Compound  Case  Functional  Remark  Result
amorphous InGaZnO4  O atom (bonded to 3 Ga and 1 Zn at 1.86 to 2.17 Å), defect-free, quenched sample 7  HSE06 on r2SCAN geometries  such values missed their lab check; a learned potential made the glass; the sign means little, as η is near 1  nuclear quadrupole coupling constant C_Q of ¹⁷O 4.00 MHz
PH3 adsorbed on dried amorphous SiO2, with strained, exposed Si and 1.4 free OH per nm²  coverage 0.69 per nm², intact  ωB97M-V//r2SCAN+rVV10  the same calculation in r2SCAN+rVV10 missed its lab check; one small patch, and a learned potential made the glass; the surface is metastable, as it has a lower form  adsorption energy (negative if bound) -0.55 eV